Q: What does r2SCAN-D4//ωB97X-D3(BJ) give for the AlH(CH2)(CH3)···NH3 product complex formed by gas-phase abstraction from AlH(CH3)2 by NH2 (in the doublet electronic state) (remark: not checked against measurements)?
A: The H_rel (298 K, separated reactants as zero) is -138.2 kJ mol⁻¹.

Task: estimate the r2SCAN-D4//ωB97X-D3(BJ) result for the reactant complex of the gas-phase abstraction CuCl + H → Cu + HCl (in the doublet electronic state) (remark: not checked against measurements).
Answer: H_rel (298 K, separated reactants as zero) -149.7 kJ mol⁻¹

Q: What does PW6B95-D3(BJ)//ωB97X-D3(BJ) give for a ligand-transfer intermediate in the gas-phase reaction IrF6 + SiH2I2 → IrF5I + SiH2FI (quartet, whose only reacting bonds are the old Ir-F and the new Si-F) (remark: not checked against measurements; strong spin-orbit coupling is left out)?
A: The H_rel (298 K, separated reactants as zero) is -94.0 kJ mol⁻¹.

Q: What does PW6B95-D3(BJ)//ωB97X-D3(BJ) give for the pre-reaction complex of the gas-phase ligand exchange Rh(CH2CHCH2)(CO)2 + Al(CH3)3 → Rh(CH3)(CO)2 + Al(CH2CHCH2)(CH3)2 (singlet state) (remark: not checked against measurements)?
A: The H_rel (298 K, separated reactants as zero) is -58.7 kJ mol⁻¹.

Q: What does PBE0-D3(BJ)//ωB97X-D3(BJ) give for the complex of AlH(CH3)Cl with CH3SiH2SiH3 formed when Al(CH3)2Cl and Si2H6 exchange ligands in the gas phase (singlet state) (remark: not checked against measurements)?
A: The H_rel (298 K, separated reactants as zero) is -25.0 kJ mol⁻¹.

Q: What does r2SCAN-D4//ωB97X-D3(BJ) give for the pre-reactive complex for gas-phase ligand exchange between Zn(CH3)2 and SiH3N(CH3)2 to give Zn(N(CH3)2)(CH3) and SiH3CH3 (singlet state) (remark: not checked against measurements)?
A: The H_rel (298 K, separated reactants as zero) is -29.4 kJ mol⁻¹.

Q: What does ωB97M-V//ωB97X-D3(BJ) give for the reactant complex of the gas-phase protolysis Ir(acac)(cod) + HI → Ir(cod)I + Hacac (singlet; Hacac: acetylacetone (enol), acac: acetylacetonate, cod: 1,5-cyclooctadiene) (remark: not checked against measurements)?
A: The H_rel (298 K, separated reactants as zero) is -39.6 kJ mol⁻¹.

Q: What does PBE0-D3(BJ)//ωB97X-D3(BJ) give for the complex of Ti(C2H5)F3 with Al(C2H5)2F formed when TiF4 and Al(C2H5)3 exchange ligands in the gas phase (singlet state) (remark: not checked against measurements)?
A: The H_rel (298 K, separated reactants as zero) is -135.7 kJ mol⁻¹.

Q: What does ωB97M-V//ωB97X-D3(BJ) give for the pre-reaction complex of the gas-phase ligand exchange CuCl + BH3 → CuH + BH2Cl (singlet state) (remark: not checked against measurements)?
A: The H_rel (298 K, separated reactants as zero) is -99.1 kJ mol⁻¹.

Task: estimate the ωB97M-V//ωB97X-D3(BJ) result for the product complex of the gas-phase ligand exchange CuCl + Al(N(CH3)2)3 → Cu(N(CH3)2) + Al(N(CH3)2)2Cl (singlet state) (remark: not checked against measurements).
Answer: H_rel (298 K, separated reactants as zero) -183.4 kJ mol⁻¹

Task: estimate the PBE0-D3(BJ)//ωB97X-D3(BJ) result for the product complex of the gas-phase protolysis CoCp2 + HCOOH → Co(HCOO)Cp + CpH (doublet) (remark: not checked against measurements).
Answer: H_rel (298 K, separated reactants as zero) 12.0 kJ mol⁻¹

Q: What does PW6B95-D3(BJ)//ωB97X-D3(BJ) give for a ligand-transfer intermediate in the gas-phase reaction IrCl3 + Al(CH3)3 → Ir(CH3)Cl2 + Al(CH3)2Cl (triplet, with both the old and the new bonds, off the path) (remark: not checked against measurements; strong spin-orbit coupling is left out)?
A: The H_rel (298 K, separated reactants as zero) is -177.4 kJ mol⁻¹.

Task: estimate the r2SCAN-D4//ωB97X-D3(BJ) result for the reactant-side complex (gas-phase oxidative addition, Ni(CO)3 + Si2H6 → Ni(SiH3)2(CO)3) (singlet state) (remark: not checked against measurements).
Answer: H_rel (298 K, separated reactants as zero) -54.3 kJ mol⁻¹

Q: What does PBE0-D3(BJ)//ωB97X-D3(BJ) give for the reactant complex of the gas-phase reaction Hf(CH3O)3Cp + Si(OH)(NH2)3 → Hf(OSi(NH2)3)(CH3O)2Cp + CH3OH (singlet; second reactant: a molecular model of a silanol on nitride; surface modeled: silicon nitride) (remark: not checked against measurements)?
A: The H_rel (298 K, separated reactants as zero) is -54.8 kJ mol⁻¹.

Task: estimate the PBE0-D3(BJ)//ωB97X-D3(BJ) (ωB97X-V for some structures) result for the reactant complex of the gas-phase reaction Ru(C6H6) + C6H5OH → RuH(OC6H5)(C6H6) (triplet; second reactant: a molecular model of a phenolic hydroxyl; surface modeled: an oxidised carbon mask, or a resist) (remark: not checked against measurements).
Answer: H_rel (298 K, separated reactants as zero) -115.9 kJ mol⁻¹

Q: What does PW6B95-D3(BJ)//ωB97X-D3(BJ) give for the pre-reactive complex of NH3 and Si(O)(OSiH3)2 leading to Si(OH)(NH2)(OSiH3)2 in the gas phase (singlet; second reactant: a molecular model of a silanone, which is an Si=O; surface modeled: silica) (remark: not checked against measurements)?
A: The H_rel (298 K, separated reactants as zero) is -131.6 kJ mol⁻¹.